Simulation summary

crystal  case  method  remark  result
interstitial O near the interface of amorphous ZrO2 on amorphous Al2O3  0.9 Å into the amorphous Al2O3 from interface 1, bonded to 2 Al + 1 Zr at charge +2, bonded to 3 Al at charge -2  hybrid DFT (HSE06)  one site in one model; a metastable level; the defect moves or rebonds away from this site; not converged with the cell's size; this method missed its lab check; includes rebonding  vertical defect level above the valence band edge of amorphous ZrO2, charge state +1 to 0 2.67 eV; E(q = 0, geometry of q = +1) − E(q = 0, relaxed geometry) 1.69 eV; ΔQ between the relaxed geometries of charge states +1 and 0 4.2 amu^½ Å
near-interfacial V_O in an amorphous ZrO2/SiO2 bilayer, both layers amorphous  site in the amorphous SiO2 film, 1.4 Å off interface 2, bonds to 2 silicon and 1 zirconium  hybrid DFT (HSE06)  one site in one model; one charge is only metastable; not converged with the cell's size; this method missed its lab check; includes rebonding  vertical defect level above the valence band edge of amorphous ZrO2, charge state -1 to 0 4.05 eV; E(q = 0, geometry of q = -1) − E(q = 0, relaxed geometry) 1.12 eV; ΔQ between the relaxed geometries of charge states 0 and -1 6.7 amu^½ Å